DFT results

Calculations on the elementary step SiHBr3* + * → SiBr3* + H* on Mo(110) with optB88-vdW//rev-vdW-DF2 (remark: the same calculation in rev-vdW-DF2 missed its lab check; it probably has a faster way to split; the saddle is mainly another motion than the bond's breaking; further bonds break past the saddle) yield a barrier height from the adsorbed reactant to the transition state of 0.18 eV and an E_TS − E(gas-phase reactant) of -0.86 eV.